{"formula": "3C-SiC", "sg": "F-43m", "case": "Pt on C's site, charge +1, 1 unpaired electron, no free-carrier scattering, 1e20 defects/cm³", "xc": "r2SCAN + T-matrix and Boltzmann transport", "remark": "this method missed its lab check on dopants that give free carriers; the defect's scattering is probably a little low; leaves out scattering by the defect's spin or reorientation", "κ_ph at 300 K for a 20 nm phonon-boundary scattering length [W/mK]": 29.0, "κ_ph at 300 K for a 100 nm phonon-boundary scattering length [W/mK]": 61.9, "κ_ph at 300 K for a 1000 nm phonon-boundary scattering length [W/mK]": 94.4}